{"compound": "Mg4PdAu3", "space_group": "R-3m, #166", "system": "(10-11) face, outermost layer Au, subsurface Mg, Au, Mg and Pd and, on the other side, outermost layer Mg, subsurface Au, Mg and Pd", "method": "DFT-r2SCAN", "mean surface energy [J/m²]": 1.22, "mean tensile surface stress averaged over directions [N/m]": 1.0}
{"compound": "Sc6IrTe2", "space_group": "P-62m, #189", "system": "(0001) face, outermost layer Sc3Te2, subsurface Sc3Ir and, on the other side, outermost layer Sc3Ir, subsurface Sc3Te2", "method": "DFT-r2SCAN", "mean surface energy [J/m²]": 1.21, "mean tensile surface stress averaged over directions [N/m]": 0.8}
{"compound": "double perovskite calcium orthotellurate", "system": "(001) face, outermost layer O, subsurface O and CaTe and, on the other side, outermost layer O, subsurface Ca", "method": "DFT-r2SCAN", "mean surface energy [J/m²]": 1.28, "filled surface states above valence top [eV]": 0.71, "empty surface states below conduction bottom [eV]": 1.34, "mean tensile surface stress averaged over directions [N/m]": 0.4}
{"compound": "SrCu2GeSi", "space_group": "I4mm, #107", "system": "(001) face, outermost layer half a plane of Sr, subsurface Si and, on the other side, outermost layer half a plane of Sr, subsurface Ge", "method": "DFT-r2SCAN", "mean surface energy [J/m²]": 1.29, "mean tensile surface stress averaged over directions [N/m]": 0.6}
{"compound": "A15 Nb3Ga", "system": "(110) face, outermost layer Ga, subsurface Nb and, on the other side, outermost layer Nb, subsurface Nb and Nb", "method": "DFT-r2SCAN", "mean surface energy [J/m²]": 2.19, "mean tensile surface stress averaged over directions [N/m]": 2.0}
{"compound": "Co2RhPt", "space_group": "P4/mmm, #123", "system": "(001) face, outermost layer RhPt, subsurface 2 Co and, on the other side, outermost layer 2 Co, subsurface RhPt", "method": "DFT-r2SCAN", "mean surface energy [J/m²]": 2.30, "mean tensile surface stress averaged over directions [N/m]": 1.5}
{"compound": "LaRhIrGe2", "space_group": "P4/nmm", "system": "(001) surface, ending in Ge over 2 Rh and, on the other side, ending in La over Ir", "method": "DFT-r2SCAN", "mean surface energy [J/m²]": 1.38, "mean tensile surface stress averaged over directions [N/m]": 1.3}
{"compound": "Zr3Cu", "space_group": "P4/mmm", "system": "(001) surface, ending in Cu over Zr and, on the other side, ending in Zr over Zr and Zr", "method": "DFT-r2SCAN", "mean surface energy [J/m²]": 1.80, "mean tensile surface stress averaged over directions [N/m]": 1.1}